DFT results

Compound	Case	Method	Remark	Fermi level, counted upwards from the conduction band minimum, at which the ion takes two electrons and parts into a neutral O vacancy and a distant ion (charge +1) [eV]
F on O's site in amorphous InGaZnO4	at an O site originally bonded to Zn at 1.97 Å, Ga at 2.01 Å, In at 2.11 Å, In at 2.54 Å	HSE06 (relaxed in HSE06)	a learned potential made the glass; not checked against measurements; one site in one model	0.46
amorphous indium gallium oxide (2:1 In:Ga) with one O replaced by F	at an O site with original bond lengths of 1.92 and 1.94 Å (Ga–O) and 2.06 Å (In–O)	HSE06 (relaxed in HSE06)	a learned potential made the glass; not checked against measurements; one site in one model; includes a lasting rearrangement of the glass; the glass itself moved as HSE06 relaxed it	0.76